Calculated properties

At the r²SCAN molecular dynamics level, the recoil ejection of H from the surface of clean Mo(110) surface after addition of 3.6 H/nm² (T = 0 K, cell area A = 0.84 nm², E_recoil = 3.306 eV, outward and ⊥ surface, outermost H bound to 3 substrate Mo atoms, single trajectory) shows an atomic-sphere magnetic moment of the H at t = 2.19 fs of 0.00 μ_B, an atomic-sphere magnetic moment of the H at t = 4.71 fs of 0.00 μ_B, an atomic-sphere magnetic moment of the H at t = 7.39 fs of 0.00 μ_B, an atomic-sphere magnetic moment of the H at t = 11.99 fs of 0.30 μ_B and an atomic-sphere magnetic moment of the H at t = 18.72 fs of 0.35 μ_B.